formula, symmetry, case, theory, remark, surface energy γ [J/m²]
tetragonal Ti6Ga2C (0 0 1), P4/mmm, -, r2SCAN meta-GGA, -, 1.89
cubic LiIn5S8 (1 0 0), F-43m, -, r2SCAN meta-GGA, -, 0.38
Sr2La2Cr3MoO12, C2/m, (20-3) surface, r2SCAN meta-GGA, -, 1.49
Ir3Au2, R-3m, (01-15) surface, r2SCAN meta-GGA, -, 1.54
rhombohedral Ra2CuO2Cl (0001), R-3m, -, r²SCAN+U+rVV10, -, 0.54
zinc-blende BSb (1 0 0), -, -, r2SCAN meta-GGA, may be polar, 1.18
tetragonal Ca2HgZnS4 (1 0 3), I-4, -, r2SCAN meta-GGA, -, 0.44
Fe11Co5, P4/mmm, (102) surface, r2SCAN meta-GGA, -, 2.82
tetragonal ZnInAlSe4 (1 0 1), I-4, -, r2SCAN meta-GGA, may be polar, 0.46
triclinic Ag2AsSe3 (0 1 0), P-1, -, r2SCAN meta-GGA, -, 0.14
cubic LaPd3S4 (1 1 1), Pm-3n, -, r2SCAN meta-GGA, -, 0.90
hexagonal WRh3 (10-10), P6_3/mmc, -, r2SCAN meta-GGA, -, 2.60